[r2SCAN on HSE06 geometries] Ga1 In1 O4 Zn1 [P2/m, #10], Zn monovacancy, Ga and Zn ordered in rows, charge -1, spin 1/2, about Cs symmetry, nucleus: In with 6 O at 2.14 to 2.21 Å, 3.98 Å from the atom with the most spin (remark: this charge is never the stable one): ¹¹⁵In nuclear quadrupole coupling constant = 147 MHz, net spin within the atom's Voronoi cell = 0.000 electrons
[HSE06 hybrid DFT] bixbyite In2O3 [Ia-3], Mg on In's site, charge 0, spin 1/2, on the In site with 6 O at a mean 2.19 Å, about C2 symmetry, nucleus: In with 6 O at 2.17 to 2.23 Å, 4.74 Å from the atom with the most spin, mean of 2 alike (remark: a lower, rearranged state exists): ¹¹⁵In nuclear quadrupole coupling constant = 156 MHz, quadrupole asymmetry parameter = 0.26, net spin within the atom's Voronoi cell = 0.000 electrons